First-principles data

When In substituting for Pd (In_Pd) (site 1 of 3) in La2Pd4Ge3Si (P-4m2, no. 115) (sublattice concentration 1/16) is calculated with r2SCAN+SOC (remark: doubtful: it includes the strain energy of another functional's geometry), the substitution energy is 0.61 eV.
We ran HSE on Br substituting for Se in Cd4SSeTe2 (Amm2) (1 in 4) (remark: doubtful: it includes the strain energy of another functional's geometry) and found that its substitution energy is 0.88 eV.
We ran r²SCAN on Bi substituting for S (Bi_S) in cesium hydrogen sulfide (I4/m, no. 87) (sublattice concentration 1/8) and found that its substitution energy is 3.26 eV.
When Nb substituting for V in Ba2VS4 (P21/m) (1 in 4) is calculated with optB88-vdW (remark: doubtful: it includes the strain energy of another functional's geometry), the substitution energy is 0.08 eV.
We ran HSE on Y substituting for Sc (Y_Sc) in ScGaAlN3 (Cmc2_1, no. 36) (sublattice concentration 1/4) and found that its substitution energy is 0.92 eV.
We ran r²SCAN on Hg substituting for Ga (Hg_Ga) in Fe3Ga2 (R-3m, no. 166) (sublattice concentration 1/14) (remark: doubtful: the reference from which the result counts may be unsound) and found that its substitution energy is 1.41 eV.
We ran HSE on As substituting for Se (As_Se) in Cd2SnS2Se (P3m1, no. 156) (sublattice concentration 1/4) (remark: doubtful: it includes the strain energy of another functional's geometry) and found that its substitution energy is 1.27 eV.
When Al substituting for Si (Al_Si) in Hf2IrSi2 (C2/m, no. 12) (sublattice concentration 1/12) is calculated with r2SCAN+SOC (remark: doubtful: it includes the strain energy of another functional's geometry), the substitution energy is 0.57 eV.
When Ag substituting for Pd (10-fold site) in Pd2GeSi (P4mm) (1 in 16) is calculated with MACE-MPA-0 (machine-learned potential), the substitution energy is 1.52 eV.
We ran SOGGA on Cu substituting for Pd (site 4 of 4) in YPd9In2 (P4/mmm) (1 in 18) (remark: doubtful: it includes the strain energy of another functional's geometry) and found that its substitution energy is 0.28 eV.
When P substituting for O (P_O) (3-fold site) in ordered Hf0.75Ti0.25O2 (P-43m, no. 215) (sublattice concentration 1/16) is calculated with SevenNet-0 (machine-learned potential), the substitution energy is 7.47 eV.
When Cu substituting for Si (Cu_Si) in diplatinum silicide (I4/mmm, no. 139) (sublattice concentration 1/8) is calculated with r2SCAN+rVV10 (remark: doubtful: the cell's symmetry or starting geometry may have kept it from a lower structure), the substitution energy is 1.53 eV.
When W substituting for Pt (W_Pt) (11-fold site) in Pt2Ge (P31m, no. 157) (sublattice concentration 1/18) is calculated with r²SCAN (remark: doubtful: it includes the strain energy of another functional's geometry), the substitution energy is 2.12 eV.
We ran GGA-PBEsol on P substituting for Se in Sc2S2Se (Immm) (1 in 7) and found that its substitution energy is 2.24 eV.
When Os substituting for Ru (Os_Ru) in Sc4RuAg (P4/mmm, no. 123) (sublattice concentration 1/4) is calculated with GGA-PBEsol, the substitution energy is 0.26 eV.
We ran GGA-PBEsol on Ni at a substitutional site (Ni_Sb) in rhombohedral antimony (R-3m, no. 166) (sublattice concentration 1/32) and found that its substitution energy is 0.88 eV.
We ran GGA-PBEsol on In substituting for Zn (In_Zn) (6-fold site) in ScZn2 (P6_3/mmc, no. 194) (sublattice concentration 1/24) and found that its substitution energy is 0.10 eV.
When N substituting for S (N_S) (4-fold site) in Sc2MnS4 (C2/m, no. 12) (sublattice concentration 1/16) is calculated with r²SCAN, the substitution energy is 2.28 eV.
When La substituting for Ba (La_Ba) (site 2 of 2) in Ba2SiTe4 (P2_1/m, no. 11) (sublattice concentration 1/8) is calculated with DFT-LDA, the substitution energy is 0.87 eV.
When Fe substituting for Mo in V6WMo (Amm2) (1 in 4) is calculated with PET-OMat-S (machine-learned potential), the substitution energy is -0.24 eV.
We ran WC on N substituting for S (N_S) (site 2 of 3) in ordered CdS0.5Te0.5 (P3m1, no. 156) (sublattice concentration 1/9) (remark: doubtful: it includes the strain energy of another functional's geometry) and found that its substitution energy is 3.29 eV.
When S substituting for O (S_O) (site 3 of 3) in Y2V2O7 (C2/m, no. 12) (sublattice concentration 1/21) is calculated with GGA-PBEsol, the substitution energy is 3.21 eV.
We ran HSE on S substituting for O (S_O) (next to 3 Ge) in ordered Ge0.5Si0.5O2 (Pmmm, no. 47) (sublattice concentration 1/32) (remark: doubtful: it includes the strain energy of another functional's geometry) and found that its substitution energy is 7.04 eV.
We ran PET-OMat-S (machine-learned potential) on Hf substituting for Y (Hf_Y) (14-fold site) in Y3ZrRh4 (P4/mmm, no. 123) (sublattice concentration 1/12) and found that its substitution energy is 0.08 eV.
When Ir substituting for Rh (Ir_Rh) in RhPt3 (I4/mmm, no. 139) (sublattice concentration 1/8) is calculated with mBEEF (remark: doubtful: it includes the strain energy of another functional's geometry), the substitution energy is 0.40 eV.
When Pb substituting for In (Pb_In) in InGaAl2Sb4 (I-4, no. 82) (sublattice concentration 1/5) is calculated with PET-OMAD-S (machine-learned potential), the substitution energy is 0.71 eV.
When Zn substituting for Cd in CdHg3Se4 (I-42m) (1 in 4) is calculated with N12, the substitution energy is -0.11 eV.
We ran TM on Y substituting for La (Y_La) in LaNi2Al3 (P6/mmm, no. 191) (sublattice concentration 1/9) (remark: doubtful: it includes the strain energy of another functional's geometry) and found that its substitution energy is -0.27 eV.
We ran SevenNet-0+D3(BJ) (machine-learned potential) on Cl substituting for O (site 4 of 4) in Ba3Sn2O7 (Cmmm) (1 in 14) and found that its substitution energy is 0.18 eV.
When Fe substituting for Cu in LaYAgCu (P4mm) (1 in 8) is calculated with vdW-DF2 (remark: doubtful: it includes the strain energy of another functional's geometry), the substitution energy is 0.74 eV.
We ran r²SCAN on Al substituting for Ga (5-fold site) in Ba2Zn4Ga3Ge (C222) (1 in 9) and found that its substitution energy is 0.40 eV.
When Fe substituting for Zn (Fe_Zn) in monoclinic zinc molybdate (sublattice concentration 1/4) is calculated with mBEEF (remark: doubtful: it includes the strain energy of another functional's geometry), the substitution energy is 0.43 eV.